| Compound | Space group | Method | V/N [Å3/atom] |
|---|---|---|---|
| Sc$_{3}$SeS$_{2}$ | Immm | SevenNet-0 (machine-learned potential) | 18.8 |